Calculated properties

Formula & Theory & Remark & Result \\
\hline
adsorbed SiO on Mo(111) & rev-vdW-DF2 & - & change in zero-point vibrational energy (ZPVE) upon adsorption 0.04 eV; q$_{Bader}$(ads) -0.84 e; ΔWF on adsorption, 1.2 nm² per adsorbate 0.29 eV; upper end of the adsorbate's harmonic vibrational spectrum 699 cm⁻¹ \\
RuO4 adsorbed on Ru(10-15) & rev-vdW-DF2 & - & change in zero-point vibrational energy (ZPVE) upon adsorption -0.02 eV; q$_{Bader}$(ads) -2.20 e; ΔWF on adsorption, 1.35 nm² per adsorbate 0.43 eV; upper end of the adsorbate's harmonic vibrational spectrum 597 cm⁻¹ \\
SiI$_{2}$–TiSi$_{2}$(131) adsorption system (Strukturbericht C54 substrate, Si/Ti termination, Miller indices in the a < b < c setting) & rev-vdW-DF2 & some starts fell apart, so it may be short-lived & change in zero-point vibrational energy (ZPVE) upon adsorption 0.03 eV; q$_{Bader}$(ads) -0.45 e; ΔWF on adsorption, 1.11 nm² per adsorbate 0.50 eV; upper end of the adsorbate's harmonic vibrational spectrum 333 cm⁻¹ \\